- reaction Rh(acac)(cod)* → Rh(cod)* + acac* on Rh(111) precovered with 2.5 CH3 per nm², 1.57 nm² cell, acac: acetylacetonate, cod: 1,5-cyclooctadiene: harmonic transition-state theory on rev-vdW-DF2 (remark: this method missed its lab check on clean surfaces' barriers; the layer rearranges into a higher form than its reference, and a lower one may exist; the search may have missed a lower arrangement of the layer; any barrier to entering the layer is left out; DFT didn't follow the whole path; may be too fast, as any rise to the separated fragments isn't counted) log10(reaction probability per collision from the gas) at 300 °C, site blocking by the layer ignored 0.0